First-principles data

Crystal & Space group & System & Theory & IP [eV] \\
\hline
(0 1 0) ZnSrO$_2$ surface & Pnma & film 5.0 angstroms in thickness & r2SCAN+D4 & 4.09 \\